| compound | space group | system | method | remark | density of states N(E) averaged over approximately E$_F$ ± 0.2 eV [states/eV per atom] |
|---|---|---|---|---|---|
| NiCu5 | P-3m1 | (11-20) surface, 3.8 Å film | r²SCAN+rVV10 | doubtful | 0.463 |